DFT results

According to GGA-PBEsol, smithsonite (ZnCO3) [R-3c] has a hole effective mass (harmonic mean over directions) of 1.661 m₀.

According to r²SCAN, Cl4Cs6O [R-3c, #167] (-1% strain applied along the [0001] axis) (remark: doubtful) has a hole effective mass (harmonic mean over directions) of 5.910 m₀.

According to BLYP, GeO4Si [P321, #150] (at a pressure of 6 GPa) has a hole effective mass (harmonic mean over directions) of 2.110 m₀.

At the GGA-PBEsol level, rutile SnO2 [P42/mnm] (+0.5% biaxial strain in the (001) plane) shows a hole effective mass (harmonic mean over directions) of 1.439 m₀.